Calculated properties

PBE0-D3(BJ)/SMD//B3LYP-D4 predicts that Si nitride Si-N scission by H3PO4 (Si(NH2)2(OH)-NHSiH3 cluster, aqueous phase) (1 further explicit water, etchant at 1 mol/L, associative path) (remark: this method missed its lab check; the change with temperature is unreliable; probably overstates the barrier, as another protonated group would leave first; ωB97M-V's Si-N barriers are far below those from measured etch rates) has a log10 of the Eyring rate per bond in s⁻¹ (80 °C, 1 mol/L of etchant) of 7.9 and a log10 of the Eyring rate per bond in s⁻¹ (160 °C, 1 mol/L of etchant) of 8.7.
LC-ωPBE-D3(BJ)/SMD//B3LYP-D4 gives Si–Ge bond cleavage in Si(GeH3)(SiH3)(OH)-GeH3 (a cluster model of SiGe) by F⁻ in aqueous solution (associative pathway, 3 additional explicit waters, etchant concentration 1 mol/L) (remark: this method missed its lab check; the change with temperature is unreliable; ωB97M-V's barriers for Ge and SiGe are far above those from measured etch rates) a log10 of the Eyring rate per bond in s⁻¹ (80 °C, 1 mol/L of etchant) of 0.7.
PBE0-D3(BJ)/SMD//B3LYP-D4 predicts that H3PO4 attack on the phosphosilicate glass (PSG) model cluster SiF3-OPO(OH)2 in water with rupture of the Si–O bond (associative pathway, 3 additional explicit waters, etchant concentration 1 mol/L) (remark: this method missed its lab check; the change with temperature is unreliable) has a log10 of the Eyring rate per bond in s⁻¹ (80 °C, 1 mol/L of etchant) of 7.5 and a log10 of the Eyring rate per bond in s⁻¹ (160 °C, 1 mol/L of etchant) of 8.5.
ωB97M-V/SMD//B3LYP-D4 gives the aqueous cleavage of the B-O bond of [BF3-OH]⁻ by HF with H3O⁺ (3 further explicit waters, etchant at 1 mol/L, its parts already together, direct path with no adduct) (remark: this method missed its lab check) a log10 of the Eyring rate per bond in s⁻¹ (25 °C, 1 mol/L of preassociated etchant) of -1.4.
LC-ωPBE-D3(BJ)/SMD//B3LYP-D4 gives the aqueous cleavage of the Ti-N bond of Ti(OOH)(OH)2-NHTi(OH)3 (a cluster model of titanium nitride in peroxide) by HF with H3O⁺ (3 additional explicit water molecules, 1 M preassociated etchant, incoming ligand binds to the metal first) (remark: this method missed its lab check; the change with temperature is unreliable; the metal has fewer neighbors than in many solids, so may react far more easily than its film; the metal may hold too few waters; ωB97M-V's barriers on metals are below measured ones; forms with a further bridge, which can be much lower, were left out) a log10 of the Eyring rate per bond in s⁻¹ (80 °C, 1 mol/L of preassociated etchant) of 7.6.
ωB97M-V/C-PCM//B3LYP-D4 gives the water-phase oxidation of Ge-H in the germanium model cluster Ge(GeH3)3-H by H2O2 with HF (one-step oxidation by 1 molar preassociated etchant with 3 added explicit waters) (remark: this method missed its lab check; the change with temperature is unreliable; B3LYP-D4 and ωB97M-V disagree, so the saddle may be misplaced; probably too high, as this functional overestimates saddles with a long O-O bond; ωB97M-V's barriers for Ge and SiGe are far above those from measured etch rates) a log10 of the Eyring rate per bond in s⁻¹ (80 °C, 1 mol/L of preassociated etchant) of -11.6.
ωB97M-V/C-PCM//B3LYP-D4 gives the aqueous cleavage of the Si-O bond of Si(CH3)(OH)2-OSiH3 (a cluster model of a low-k organosilicate) by water (2 further explicit waters, in pure water, associative path) (remark: this method missed its lab check; the change with temperature is unreliable) a log10 of the Eyring rate per bond in s⁻¹ (80 °C, in pure water) of -7.2 and a log10 of the Eyring rate per bond in s⁻¹ (160 °C, in pure water) of -5.4.
ωB97M-V/C-PCM//B3LYP-D4 predicts that hydrolytic Ge–O scission in aqueous acid (H3O⁺) of the Ge(OH)3-OSiH3 cluster representing the oxide of SiGe (associative pathway, 4 additional explicit waters, etchant concentration 1 mol/L) (remark: this method missed its lab check; the change with temperature is unreliable; probably too high, as the hydronium must stay beside the bond) has a log10 of the Eyring rate per bond in s⁻¹ (80 °C, 1 mol/L of etchant) of 2.5 and a log10 of the Eyring rate per bond in s⁻¹ (160 °C, 1 mol/L of etchant) of 2.4.
LC-ωPBE-D3(BJ)/SMD//B3LYP-D4 predicts that the SiH(SiH3)2-H + H2O2 reaction (aqueous Si-H oxidation, cluster model of Si) (1 M etchant, +6 explicit H2O, multi-step oxidation) (remark: this method missed its lab check; the change with temperature is unreliable) has a log10 of the Eyring rate per bond in s⁻¹ (80 °C, 1 mol/L of etchant) of -13.5.
DLPNO-CCSD(T)/CBS//B3LYP-D4 plus ωB97M-V/SMD solvation gives the aqueous cleavage of the Si-Si bond of Si(NH2)3-SiH3 (a cluster model of silicon-rich nitride) by water (associative pathway in pure water, 3 extra explicit H2O) (remark: this method missed its lab check; the change with temperature is unreliable) a log10 of the Eyring rate per bond in s⁻¹ (80 °C, in pure water) of -0.6 and a log10 of the Eyring rate per bond in s⁻¹ (160 °C, in pure water) of 0.3.
PBE0-D3(BJ)/SMD//B3LYP-D4 gives Hf–N bond cleavage in HfF3-NH2 (a cluster model of an oxidized hafnium nitride surface) by OH⁻ in aqueous solution (microsolvated by 3 additional H2O, c(etchant) = 1 mol/L, bond hydrolysis) (remark: this method missed its lab check; the change with temperature is unreliable; the metal has fewer neighbors than in many solids, so may react far more easily than its film; the metal may hold too few waters; ωB97M-V's barriers on metals are below measured ones) a log10 of the Eyring rate per bond in s⁻¹ (80 °C, 1 mol/L of etchant) of 4.5.
LC-ωPBE-D3(BJ)/SMD//B3LYP-D4 gives H3PO4-induced splitting of Si(OSiH3)(OH)2-OSiH3 (SiO2 model cluster) at its Si–O bond under aqueous conditions (associative pathway, 4 additional explicit waters, etchant concentration 1 mol/L) (remark: this method missed its lab check; the change with temperature is unreliable) a log10 of the Eyring rate per bond in s⁻¹ (80 °C, 1 mol/L of etchant) of 1.3 and a log10 of the Eyring rate per bond in s⁻¹ (160 °C, 1 mol/L of etchant) of 1.4.
PBE0-D3(BJ)/SMD//B3LYP-D4 gives combined attack by H3PO4(aq) and H3O⁺(aq) on the SiON model cluster Si(NH2)2(OH)-OSiH3 with rupture of the Si–O bond (reactants plus 3 explicit H2O, preformed etchant complex conc. 1 M, associative mechanism) (remark: this method missed its lab check; the change with temperature is unreliable; probably overstates the barrier, as another protonated group would leave first) a log10 of the Eyring rate per bond in s⁻¹ (80 °C, 1 mol/L of preassociated etchant) of 4.8 and a log10 of the Eyring rate per bond in s⁻¹ (160 °C, 1 mol/L of preassociated etchant) of 6.1.
LC-ωPBE-D3(BJ)/SMD//B3LYP-D4 predicts that Si–N bond cleavage by aqueous HF2⁻ in the silicon nitride cluster model Si(OH)3-NHSi(NH2)3 (associative pathway, 3 additional explicit waters, etchant concentration 1 mol/L) (remark: this method missed its lab check; the change with temperature is unreliable; ωB97M-V's Si-N barriers are far below those from measured etch rates) has a log10 of the Eyring rate per bond in s⁻¹ (80 °C, 1 mol/L of etchant) of 2.8.
r2SCAN-D4/SMD//B3LYP-D4 gives aqueous Si-F hydrolysis on post-halogen-etch Si (Si(SiH3)3-F cluster) with H3O⁺ as the acid (6 additional explicit water molecules, 1 M etchant, direct pathway without adduct formation) (remark: this method missed its lab check; the change with temperature is unreliable; probably too high, as the hydronium must stay beside the bond) a log10 of the Eyring rate per bond in s⁻¹ (80 °C, 1 mol/L of etchant) of 2.8 and a log10 of the Eyring rate per bond in s⁻¹ (160 °C, 1 mol/L of etchant) of 3.1.
LC-ωPBE-D3(BJ)/SMD//B3LYP-D4 predicts that the reaction of water with Si(SiH3)3-F (a cluster model for silicon previously etched with a halogen) that breaks the Si-F bond in aqueous solution (associative pathway in pure water, 6 extra explicit H2O) (remark: this method missed its lab check; rough, as its top isn't a saddle) has a log10 of the Eyring rate per bond in s⁻¹ (25 °C, in pure water) of 2.6.
PBE0-D3(BJ)/SMD//B3LYP-D4 predicts that Si-Si bond cleavage in Si(OH)3-SiH2F (a cluster model of silicon) by F⁻ in aqueous solution (associative pathway, 3 additional explicit waters, etchant concentration 1 mol/L) (remark: this method missed its lab check; the change with temperature is unreliable) has a log10 of the Eyring rate per bond in s⁻¹ (80 °C, 1 mol/L of etchant) of 3.6.
r2SCAN-D4/SMD//B3LYP-D4 predicts that the aqueous oxidation of the Ge-H bond of Ge(SiH3)2(OH)-H (a cluster model of SiGe) by H2O2 (3 further explicit waters, etchant at 1 mol/L, multistep oxidation) (remark: this method missed its lab check; the change with temperature is unreliable; ωB97M-V's barriers for Ge and SiGe are far above those from measured etch rates) has a log10 of the Eyring rate per bond in s⁻¹ (80 °C, 1 mol/L of etchant) of -5.4.
PBE0-D3(BJ)/SMD//B3LYP-D4 predicts that the SiF3-Si(SiH3)(GeH3)2 SiGe cluster model with its Si-Si bond oxidized by peroxyacetic acid in aqueous solution (1 M etchant, +3 explicit H2O, multi-step oxidation) (remark: this method missed its lab check; the change with temperature is unreliable) has a log10 of the Eyring rate per bond in s⁻¹ (80 °C, 1 mol/L of etchant) of 5.4.
ωB97M-V/C-PCM//B3LYP-D4 gives Si–N bond cleavage by aqueous H2PO4⁻ in the silicon nitride cluster model Si(NH2)(OH)2-N(SiH3)2 (associative pathway, 3 additional explicit waters, etchant concentration 1 mol/L) (remark: this method missed its lab check; the change with temperature is unreliable; probably overstates the barrier, as another protonated group would leave first; ωB97M-V's Si-N barriers are far below those from measured etch rates) a log10 of the Eyring rate per bond in s⁻¹ (80 °C, 1 mol/L of etchant) of 5.9 and a log10 of the Eyring rate per bond in s⁻¹ (160 °C, 1 mol/L of etchant) of 5.2.
r2SCAN-D4/SMD//B3LYP-D4 predicts that Si–N bond cleavage by aqueous HF2⁻ in the silicon nitride cluster model Si(OH)3-NH2 (no further explicit waters, etchant at 1 mol/L, associative path) (remark: this method missed its lab check; the change with temperature is unreliable; with so few waters the barrier may be far off; ωB97M-V's Si-N barriers are far below those from measured etch rates) has a log10 of the Eyring rate per bond in s⁻¹ (80 °C, 1 mol/L of etchant) of 4.3.
LC-ωPBE-D3(BJ)/SMD//B3LYP-D4 predicts that the cleavage of the Ge–O bond by aqueous HF2⁻ in the Ge(OGeH3)2(OH)-OGeH3 cluster model of GeO2 (associative pathway, 3 additional explicit waters, etchant concentration 1 mol/L) (remark: this method missed its lab check; the change with temperature is unreliable) has a log10 of the Eyring rate per bond in s⁻¹ (80 °C, 1 mol/L of etchant) of 4.6.
r2SCAN-D4/SMD//B3LYP-D4 predicts that the aqueous oxidation of the Si-H bond of SiH(NH2)2-H (a cluster model of hydrogen-rich nitride or polysilazane) by peracetic acid (1 M etchant, +3 explicit H2O, multi-step oxidation) (remark: this method missed its lab check; the change with temperature is unreliable; probably overstates the barrier, as another protonated group would leave first) has a log10 of the Eyring rate per bond in s⁻¹ (80 °C, 1 mol/L of etchant) of 8.5.
ωB97M-V/SMD//B3LYP-D4 gives the aqueous oxidation of the Si-Si bond of SiH2(SiH3)-SiH3 (a cluster model of silicon) by H2O2 with H3O⁺ (3 further explicit waters, etchant at 1 mol/L, its parts already together, one-step oxidation) (remark: this method missed its lab check; the change with temperature is unreliable) a log10 of the Eyring rate per bond in s⁻¹ (80 °C, 1 mol/L of preassociated etchant) of -7.7.
DLPNO-CCSD(T)/CBS//B3LYP-D4 plus ωB97M-V/SMD solvation gives the aqueous cleavage of the Si-H bond of SiH(SiH3)2-H (a cluster model of silicon) by HF2⁻ (1 further explicit water, etchant at 1 mol/L, associative path) (remark: this method missed its lab check; rough, as its top isn't a saddle; with so few waters the barrier may be far off) a log10 of the Eyring rate per bond in s⁻¹ (25 °C, 1 mol/L of etchant) of -3.4.
LC-ωPBE-D3(BJ)/SMD//B3LYP-D4 gives the aqueous oxidation of the Si-P bond of SiH2(OH)-PH2 (a cluster model of phosphorus-doped silicon) by H2SO5 (nonconcerted oxidation, 3 additional explicit H₂O, 1 M preformed etchant complex) (remark: this method missed its lab check; the change with temperature is unreliable; B3LYP-D4 and ωB97M-V disagree, so the saddle may be misplaced) a log10 of the Eyring rate per bond in s⁻¹ (80 °C, 1 mol/L of preassociated etchant) of -3.5 and a log10 of the Eyring rate per bond in s⁻¹ (130 °C, 1 mol/L of preassociated etchant) of -2.6.
ωB97M-V/C-PCM//B3LYP-D4 gives the cleavage of the B–O bond in the borosilicate glass model cluster B(OH)2–OSi(OH)3 by aqueous F⁻ (associative pathway, 2 additional explicit waters, etchant concentration 1 mol/L) (remark: this method missed its lab check; the change with temperature is unreliable) a log10 of the Eyring rate per bond in s⁻¹ (80 °C, 1 mol/L of etchant) of 1.4.
DLPNO-CCSD(T)/CBS//B3LYP-D4 plus ωB97M-V/SMD solvation gives the aqueous cleavage of the Si-H bond of SiH2(OH)-H by HF2⁻ (3 further explicit waters, etchant at 1 mol/L, associative path) (remark: this method missed its lab check; the change with temperature is unreliable) a log10 of the Eyring rate per bond in s⁻¹ (80 °C, 1 mol/L of etchant) of 2.7.
PBE0-D3(BJ)/SMD//B3LYP-D4 predicts that the aqueous cleavage of the Si-O bond of SiF3-OAl(OH)3⁻ (a cluster model of a silicate of Al) by acid hydrolysis with H3O⁺ (associative pathway, 3 additional explicit waters, etchant concentration 1 mol/L) (remark: this method missed its lab check; the change with temperature is unreliable; the metal has fewer neighbors than in many solids, so may react far more easily than its film; the metal may hold too few waters; forms with a further bridge, which can be much lower, were left out) has a log10 of the Eyring rate per bond in s⁻¹ (80 °C, 1 mol/L of etchant) of 5.8 and a log10 of the Eyring rate per bond in s⁻¹ (160 °C, 1 mol/L of etchant) of 6.4.
PBE0-D3(BJ)/SMD//B3LYP-D4 predicts that the aqueous cleavage of the Sc-O bond of Sc(OH)2(H2O)-OSi(OH)3 (a cluster model of a silicate of Sc) by H2O2 (keeping its O-O bond) (3 further explicit waters, etchant at 1 mol/L, a path on which the metal first binds the new group) (remark: this method missed its lab check; the change with temperature is unreliable; the metal has fewer neighbors than in many solids, so may react far more easily than its film; the metal may hold too few waters; ωB97M-V's barriers on metals are below measured ones; forms with a further bridge, which can be much lower, were left out) has a log10 of the Eyring rate per bond in s⁻¹ (80 °C, 1 mol/L of etchant) of 6.3.
PBE0-D3(BJ)/SMD//B3LYP-D4 predicts that the aqueous oxidation of the Si-Sb bond of SiH2(OH)-SbH2 (a cluster model of antimony-doped silicon) by ClO⁻ (extra explicit H2O: 3, etchant: 1 mol/L, mechanism: one-step oxidation) (remark: this method missed its lab check; the change with temperature is unreliable; only the oxidant's O transfer was searched, and its Cl transfer may be much faster) has a log10 of the Eyring rate per bond in s⁻¹ (80 °C, 1 mol/L of etchant) of 5.0.
LC-ωPBE-D3(BJ)/SMD//B3LYP-D4 gives the aqueous cleavage of the B-N bond of B(NH2)(OH)-NHB(NH2)2 (a cluster model of boron nitride) by HF with H3O⁺ (3 further explicit waters, etchant at 1 mol/L, its parts already together, associative path) (remark: this method missed its lab check; probably overstates the barrier, as another protonated group would leave first; rough, as its top isn't a saddle) a log10 of the Eyring rate per bond in s⁻¹ (25 °C, 1 mol/L of preassociated etchant) of 0.3.